beta-Si3N4 in P63/m, C on Si's site next to Ge on Si's site, in its lowest form at each charge by DFT-r2SCAN (remark: not checked against measurements) -> lowest principal value of the elastic dipole tensor for q = -2, E_F = E_VBM (positive = expansive) -0.9 eV, intermediate principal component of the defect elastic dipole in charge state -2, Fermi energy at the valence-band maximum, positive for a defect that expands the host 0.4 eV, highest principal component of the elastic dipole tensor, P_max (charge state -2, Fermi level at the valence band maximum, positive for expansion of the host) 15.2 eV
the aqueous cleavage of the Hf-O bond of Hf(OH)3-OHf(OH)3 (a cluster model of HfO2) by HF, no further explicit waters, etchant at 1 mol/L, a path on which the metal first binds the new group by PBE0-D3(BJ)/SMD//B3LYP-D4 (remark: this method missed its lab check; the change with temperature is unreliable; the metal has fewer neighbors than in many solids, so may react far more easily than its film; the metal may hold too few waters; ωB97M-V's barriers on metals are below measured ones; forms with a further bridge, which can be much lower, were left out) -> log10 k (Eyring, per bond, k in s⁻¹, 80 °C, 1 M etchant) 3.7